Computed values

A sheet of MoOS (P4/nmm, No. 129) (1 ML) was studied in DFT (PBE), where its N(E) within ~0.2 eV of E_F equals 0.517 states/eV per atom.
Within DFT (r2SCAN), a (110) film of RuAl (about 8 Å thick) is found to have a N(E) within ~0.2 eV of E_F of 0.823 states/eV per atom.
The (110) surface of MnFeNi2 (Pmmm) (4.2 Å film) was studied in DFT (PBE), where its N(E) within ~0.2 eV of E_F equals 0.903 states/eV per atom, its spin polarization P close to the Fermi level equals -61.89 % and its largest local spin magnetic moment μ_spin equals 3.751 Bohr magnetons.
The (100) surface of Co2Al5 (C2/m) (12.6 Å film) was studied in DFT (PBE), where its N(E) within ~0.2 eV of E_F equals 0.471 states/eV per atom.
The (100) facet of Ag₂CuSn (Pmn2₁, No. 31) (t_film = 9.2 Å) was studied in DFT (LDA), where its N(E) within ~0.2 eV of E_F equals 0.263 states/eV per atom.
Within DFT (LDA), the (010) facet of ScZrGa₂Ge₂ (Amm2, No. 38) (t_film = 3.9 Å) (remark: doubtful) is found to have a N(E) within ~0.2 eV of E_F of 0.603 states/eV per atom.
A (100) film of WP (about 8 Å thick) was studied in DFT (PBEsol), where its N(E) within ~0.2 eV of E_F equals 0.542 states/eV per atom.
Within DFT (LDA), the (110) facet of B2 IrAl (t_film = 4.2 Å) is found to have a N(E) within ~0.2 eV of E_F of 0.776 states/eV per atom.
Within DFT (r2SCAN), the (010) facet of LiAg₃Pd₂H₄ (Amm2, No. 38) (t_film = 6.9 Å) is found to have a N(E) within ~0.2 eV of E_F of 0.130 states/eV per atom.
Within DFT (PBEsol), a (100) film of TiGa₃ (thickness ≈ 8 Å) is found to have a N(E) within ~0.2 eV of E_F of 0.725 states/eV per atom.
The (010) facet of TiSi (Cmmm, No. 65) (t_film = 8.3 Å) was studied in DFT (PBE), where its N(E) within ~0.2 eV of E_F equals 0.830 states/eV per atom.
Within DFT (LDA), TaWMo2 (Cmm2) is found to have a N(E) within ~0.2 eV of E_F of 0.447 states/eV per atom and a Fermi velocity averaged over the Fermi surface of 6.945 10⁵ m/s.
Within DFT (PBEsol), the (110) facet of fluorite-type ScH₂ (t_film = 8.4 Å) is found to have a N(E) within ~0.2 eV of E_F of 0.279 states/eV per atom.
Ag₂CuAl (Cm, No. 8) was studied in DFT (r2SCAN), where its N(E) within ~0.2 eV of E_F equals 0.258 states/eV per atom and its Fermi velocity averaged over the Fermi surface equals 10.69 10⁵ m/s.
Within DFT (PBEsol), Sn (Imma) is found to have a N(E) within ~0.2 eV of E_F of 0.495 states/eV per atom and a Fermi velocity averaged over the Fermi surface of 12.39 10⁵ m/s.
The (010) facet of TiNbMo₂ (Imm2, No. 44) (t_film = 8.8 Å) was studied in WC, where its N(E) within ~0.2 eV of E_F equals 1.094 states/eV per atom.